Calculations on the (0001) MoTeSe surface in P-3m1, no. 164 with r2SCAN+rVV10 yield an E_surf of 0.19 J m⁻².

Calculations on the (115) Sr5Rh14B10 surface in Fmmm, no. 69 with DFT (r2SCAN) yield an E_surf of 1.61 J m⁻².

Calculations on the (110) pyrite-type OsSe2 surface with DFT (r2SCAN) yield an E_surf of 1.49 J m⁻².

Calculations on the (212) Ca2LaAgF8 surface in P4/mmm, no. 123 with DFT (r2SCAN) yield an E_surf of 0.60 J m⁻².